DFT results

## MgSnF₆ (space group Fm3̄m)
DFT-LDA results
calculated band gap: 4.63 eV

## LiLuO₂ (space group I4₁/amd), +1.5% biaxial strain in the (110) plane
DFT (PBEsol) results
calculated smallest direct gap: 3.776 eV

## Pd₂PtB₂ (space group C2)
r2SCAN meta-GGA results
density of states within about 0.2 eV of the Fermi level: 0.142 states/eV per atom

## Ruddlesden–Popper Li₂SrNb₂O₇ (space group I4/mmm)
WC results
hole mass (harmonic mean over directions): 1.553 m_e

## CuWO₃F₂ (space group P2₁/m), at 8 GPa
HSE06 hybrid DFT results
magnetic moment: 0.14 μB per atom

## Mo₂Re₂S₇Se (space group P3m1)
LDA (VWN) results
density of states within about 0.4 eV of the Fermi level: 0.522 states/eV per atom

## pyrite-type PtO₂
DFT (PBEsol) results
remark: doubtful: two programs disagree under PBEsol
extinction coefficient at 589 nm: 0.829
extinction coefficient at 193 nm: 2.097

## InS (space group Pnnm)
DFT-LDA results
remark: doubtful: it relaxed to a cell whose proportions differ from the given one's by over 8%
median energy of the optical transitions: 3.737 eV

## ZnGa2SSe3 (space group P1)
r2SCAN meta-GGA results
formation energy: -0.80 eV per atom

## Ba₂ZnSn (space group Imm2)
DFT (PBEsol) results
formation energy: -0.42 eV per atom

## Magnéli phase V₉O₁₇
r²SCAN+SOC results
remark: doubtful: the cells may differ in a second way, such as a distortion that only some of them made, so their differences needn't come from the stated change
density of states within about 0.4 eV of the Fermi level: 0.393 states/eV per atom
largest spin moment on one atom: 1.454 μB

## CaNi₂AlSi (space group I4̄m2)
MACE-MPA-0 (machine-learned potential) results
volume: 16.1 Å³ per atom

## Mg₄Sn₃S₇ (space group Imm2)
HSE06 hybrid DFT results
calculated smallest direct gap: 1.104 eV

## SrIrNi (space group Imma)
PET-OMat-S (machine-learned potential) results
formation energy: -0.18 eV per atom

## PbTi2ZrO6 (space group Fm-3m), at 8 GPa
PBEsol+DMFT results
largest lasting moment of a d shell in the paramagnet: 0.041 μB
largest instantaneous moment of a d shell: 1.178 μB
mass enhancement of the quasiparticles: 1.016

## C₁₀H₈N₂ (space group P2₁/c), at 1.5 GPa
r²SCANh results
calculated smallest direct gap: 3.932 eV